{"compound": "scandium chromite (ScCrO3)", "space_group": "R3c", "system": "spins alternating (10-10) planes", "method": "DFT (PBE)", "theoretical density [g/cm3]": 4.478, "mean nearest-neighbor separation [Å]": 2.003}
{"compound": "rhombohedral AlLaO3", "space_group": "R-3c", "method": "DFT (PBEsol)", "conduction-band effective mass [m₀]": 0.79}
{"compound": "CuInTe2", "space_group": "I-42d", "system": "+1.5% biaxial strain in the (110) plane", "method": "DFT (PBE)", "energy relative to the unstrained structure [meV/atom]": 3.309, "mean biaxial stress (tension positive) [GPa]": 1.170}
{"compound": "SnGeSe4", "space_group": "P2/m", "system": "+2% uniaxial strain along [001]", "method": "PBE+D3(BJ)", "energy relative to the unstrained structure [meV/atom]": 2.726, "uniaxial stress (+ tensile, − compressive) [GPa]": 1.752}